| Crystal | Space group | Method | Volume [Å³/atom] |
|---|---|---|---|
| Ta2AuMg | Pmmm | MACE-MPA-0 (machine-learned potential) | 17.8 |